Computed values

Compound; Space group; Method; Alloy formation enthalpy from the Pmm2 parent compounds In₂AlBSb₄ and In₂AlBAs₄ [meV atom⁻¹]
Al2 As5 B2 In4 Sb3; Amm2; DFT (r2SCAN); 5.750